Computed values

r2SCAN meta-GGA gives PtZn8 [I4/mmm, #139] a platinum electric field gradient (Vzz) of 4.15 ×10²¹ V/m² and a quadrupole asymmetry parameter for platinum of 0.00.
r2SCAN meta-GGA gives Ta3Nb3Ir2 [R32] an iridium electric field gradient (Vzz) of -0.07 ×10²¹ V/m², a quadrupole asymmetry parameter for iridium of 0.00, a modulus of the iridium nuclear quadrupole coupling e²Qq/h of 1.45 MHz and a highest nuclear quadrupole resonance frequency of iridium of 0.724 MHz.
r2SCAN meta-GGA predicts that Ba2AuGa3Sn4 [P-4m2, #115] has a gold electric field gradient (Vzz) of -6.62 ×10²¹ V/m² and a quadrupole asymmetry parameter for gold of 0.00.
r2SCAN meta-GGA predicts that TiRhPtSn [I-4m2, #119] has a platinum electric field gradient (Vzz) of 3.21 ×10²¹ V/m² and a quadrupole asymmetry parameter for platinum of 0.00.